Simulation summary

Calculations on LiMnCrF6 [No. 146] with DFT-r2SCAN yield a V/N of 12.3 Å³ per atom.